Computed values

[OFR2] Al₄N₃P (P3m1): average volume per atom = 12.5 Å³ per atom
[r2SCAN] ordered In₀.₅Al₀.₅Sb (P3m1), biaxial ε∥ = +1.5%, (112̄0) plane: average volume per atom = 32.9 Å³ per atom